Calculated properties

When ordered Sn0.5Si2.5Pb [No. 8] is calculated with r2SCAN, the volume is 26.3 Å³/atom.